Simulation summary

r²SCAN+U predicts that MnFe2F6 in P42/mnm has an elastic constant (C11) of 119 GPa, an elastic constant (C12) of 94.6 GPa, an elastic constant (C13) of 87.1 GPa, an elastic constant (C33) of 169 GPa, an elastic constant (C44) of 32.0 GPa and an elastic constant (C66) of 78.6 GPa. r²SCAN+U+rVV10 gives MgFe2I8 in C2/m a field gradient Vzz (Mg) of 0.46 ×10²¹ V/m², a field gradient's asymmetry (Mg) of 0.14, a quadrupole coupling size (Mg) of 2.19 MHz, a highest NQR line (Mg) of 0.656 MHz, a field gradient Vzz (Fe) of -3.37 ×10²¹ V/m² and a field gradient's asymmetry (Fe) of 0.62. r²SCAN gives Rb2GdGaSi4O12 in C2/c a mean Bader basin volume (Rb) of 26.9 Å³, a mean Bader basin volume (Gd) of 14.8 Å³, a mean Bader basin volume (Ga) of 8.6 Å³, a mean Bader basin volume (Si) of 2.8 Å³ and a mean Bader basin volume (O) of 17.5 Å³. HSE06 gives Dy(OH)2Cl in P21/m (remark: 4f levels left out) a calculated band gap of 6.26 eV. r²SCAN gives ScFeZn11 in C2/m a mean Bader basin volume (Sc) of 12.6 Å³, a mean Bader basin volume (Fe) of 13.3 Å³ and a mean Bader basin volume (Zn) of 14.9 Å³. r²SCAN gives MgSi in P-1 an absorption of a small sphere in water (400 to 700 nm) of 8.7 μm²/μm³ and an absorption of a small sphere in water (700 to 1350 nm) of 5.0 μm²/μm³. r²SCAN predicts that Sr2IrPtZn6 in Fm-3m has a plasma frequency of 4.00 eV, a rms Fermi velocity of 8.70 ×10⁵ m/s and a resistivity times mean free path of 28.8 ×10⁻¹⁶ Ω m². r²SCAN predicts that HfCuGe2 in P4/nmm has a mean Bader charge (Hf) of 1.57 e, a mean Bader charge (Cu) of -0.17 e and a mean Bader charge (Ge) of -0.70 e. r²SCAN gives TiCr6Mn2 in C2/m a plasma frequency of 2.49 eV, a rms Fermi velocity of 2.73 ×10⁵ m/s, a resistivity times mean free path of 23.1 ×10⁻¹⁶ Ω m², a lowest plasma frequency of 1.67 eV, a highest plasma frequency of 3.04 eV and a resistivity times mean free path along best axis of 15.9 ×10⁻¹⁶ Ω m². r²SCAN predicts that CaPt2B2C in I4/mmm has a reflectance (450 nm) of 46 %, a reflectance (550 nm) of 47 %, a reflectance (633 nm) of 48 % and a reflectance (650 nm) of 48 %. r²SCAN predicts that the 99Ru Mössbauer effect in Ta3Ru4 in Pnma has a mean isomer shift against Ru metal of -0.07 mm/s. r²SCAN gives Ti4SnN2Se in P-6m2 a states at Fermi level with spin-orbit coupling of 0.53 per eV per atom. r²SCAN+rVV10 gives C9H13ClCuN2O3 in P21 an effective density of valence states at 300 K of 7.1e+20 per cm³, a distance to the next valence band of its spin of 0.00 eV and a distance to the valence top of the other spin of 0.26 eV. r²SCAN+rVV10 predicts that CaCeAs2 in R-3m has an electron density of states mass of 19 m_e, an effective density of conduction states at 300 K of 2.1e+21 per cm³, a distance to the next conduction band of 0.05 eV, a hole mass of 1.5 m_e, a hole density of states mass of 2.3 m_e and an effective density of valence states at 300 K of 8.9e+19 per cm³. r²SCAN+rVV10 gives CsMgSbTe3 in Cmc21 an electron mass (along c) of 0.070 m_e and an electron mass (along a) of 1.7 m_e. r²SCAN predicts that BaAgO2 in P4/mmm has an electrons per atom (filled shells, Ag 4d) of 9.4, a band centre from the Fermi level (filled shells, Ag 4d) of -4.14 eV, an electrons per atom (filled shells, Ba 5p) of 5.9, a band centre from the Fermi level (filled shells, Ba 5p) of -11.25 eV, an electrons per atom (filled shells, O 2p) of 5.2 and a band centre from the Fermi level (filled shells, O 2p) of -2.27 eV.